Computed values

| compound | space group | case | functional | result |
|---|---|---|---|---|
| orthorhombic BaSr2RhO5 (barium strontium rhodium oxide) | #71 | (0 1 2) surface plane | r²SCAN | surface energy 1.05 J/m2 |
| Sm16WZn7Sb32 | I-42m | - | r2SCAN+rVV10 | volumetric mass density 7.66 g cm⁻³; energy above the convex hull of competing phases 43 meV per atom; DOS at the Fermi level 0.22 per eV per atom |